Formula  Case  Theory  Remark  Distance from Ru to its nearest atom [Å]
added Ru atom in hydrogenated amorphous silicon carbide with 42% H (SiC:H)  for q = -1, averaged over cells with only the lowest-energy site of each counted  r2SCAN meta-GGA  this method missed its lab check; the glass is a bond-switching model  1.60